Within r²SCAN+rVV10, CrSeCl [Pmma] is found to have a separation ΔE between the top valence band and the next lower band at the hole band edge of 0.74 eV, a minimum interband spacing to the next-higher band over near-edge electron states of 0.49 eV and a closest approach in energy of the top valence band to the next lower band around the VBM of 0.60 eV.
Zn2SeCl2 [No. 5] was studied in r²SCAN+rVV10, where its separation ΔE between the top valence band and the next lower band at the hole band edge equals 0.22 eV, its minimum interband spacing to the next-higher band over near-edge electron states equals 0.96 eV, its closest approach in energy of the top valence band to the next lower band around the VBM equals 0.00 eV, its energy separation between the CBM and the opposite-spin conduction band edge equals 0.00 eV and its energy separation between the VBM and the opposite-spin valence band edge equals 0.00 eV.
Li2TeO3 [No. 15] was studied in r²SCAN+rVV10, where its separation ΔE between the top valence band and the next lower band at the hole band edge equals 0.04 eV, its minimum interband spacing to the next-higher band over near-edge electron states equals 0.32 eV, its closest approach in energy of the top valence band to the next lower band around the VBM equals 0.00 eV, its energy separation between the CBM and the opposite-spin conduction band edge equals 0.00 eV, its energy separation between the VBM and the opposite-spin valence band edge equals 0.00 eV and its heavier-carrier mean m* equals 4.47 m_0.
Within r2SCAN, dolomite-type MgCd(CO3)2 [R-3] is found to have a separation ΔE between the top valence band and the next lower band at the hole band edge of 0.43 eV, a minimum interband spacing to the next-higher band over near-edge electron states of 1.19 eV and a closest approach in energy of the top valence band to the next lower band around the VBM of 0.02 eV.
Within r²SCAN+rVV10, the K-Mg-Bi compound KMgBi [No. 129] is found to have a separation ΔE between the top valence band and the next lower band at the hole band edge of 0.00 eV, a minimum interband spacing to the next-higher band over near-edge electron states of 0.55 eV, a closest approach in energy of the top valence band to the next lower band around the VBM of 0.00 eV, a heavier-carrier mean m* of 0.53 m_0 and a contrast in directionality between electrons and holes of 8.3.
Ba2MnCd3Sb4 [P3m1] was studied in r²SCAN+rVV10, where its separation ΔE between the top valence band and the next lower band at the hole band edge equals 0.09 eV, its minimum interband spacing to the next-higher band over near-edge electron states equals 0.29 eV, its closest approach in energy of the top valence band to the next lower band around the VBM equals 0.01 eV, its energy separation between the CBM and the opposite-spin conduction band edge equals 0.00 eV and its energy separation between the VBM and the opposite-spin valence band edge equals 0.00 eV.
Si7O13 [No. 4] was studied in r2SCAN, where its separation ΔE between the top valence band and the next lower band at the hole band edge equals 1.68 eV, its minimum interband spacing to the next-higher band over near-edge electron states equals 0.36 eV, its closest approach in energy of the top valence band to the next lower band around the VBM equals 1.56 eV, its energy separation between the CBM and the opposite-spin conduction band edge equals 0.00 eV, its energy separation between the VBM and the opposite-spin valence band edge equals 0.00 eV and its heavier-carrier mean m* equals 0.92 m_0.
Within r2SCAN, Mg4ZnO5 (magnesium zinc oxide) [No. 139] is found to have a separation ΔE between the top valence band and the next lower band at the hole band edge of 0.72 eV, a minimum interband spacing to the next-higher band over near-edge electron states of 2.37 eV and a closest approach in energy of the top valence band to the next lower band around the VBM of 0.58 eV.
NaYI4 (sodium yttrium iodide) [No. 10] was studied in r2SCAN, where its separation ΔE between the top valence band and the next lower band at the hole band edge equals 0.29 eV, its minimum interband spacing to the next-higher band over near-edge electron states equals 1.14 eV, its closest approach in energy of the top valence band to the next lower band around the VBM equals 0.01 eV, its energy separation between the CBM and the opposite-spin conduction band edge equals 0.00 eV, its energy separation between the VBM and the opposite-spin valence band edge equals 0.00 eV and its average in-plane electron effective mass (r2SCAN) equals 0.69 m_0.
Within r²SCAN+rVV10, InRhSe2Cl2 [P21/m] is found to have a separation ΔE between the top valence band and the next lower band at the hole band edge of 0.66 eV, a minimum interband spacing to the next-higher band over near-edge electron states of 0.37 eV, a closest approach in energy of the top valence band to the next lower band around the VBM of 0.38 eV, a minimum in-plane me* of 0.51 m_0 and an intralayer anisotropy factor of me* (largest/smallest) of 7.5.
TcAlSi [P4/nmm] was studied in r²SCAN+rVV10, where its separation ΔE between the top valence band and the next lower band at the hole band edge equals 0.09 eV, its minimum interband spacing to the next-higher band over near-edge electron states equals 1.65 eV, its closest approach in energy of the top valence band to the next lower band around the VBM equals 0.07 eV, its heavier-carrier mean m* equals 0.62 m_0 and its contrast in directionality between electrons and holes equals 18.1.
Within r²SCAN+rVV10, Cd2P2Se6 [No. 148] is found to have a separation ΔE between the top valence band and the next lower band at the hole band edge of 0.59 eV, a minimum interband spacing to the next-higher band over near-edge electron states of 0.80 eV and a closest approach in energy of the top valence band to the next lower band around the VBM of 0.25 eV.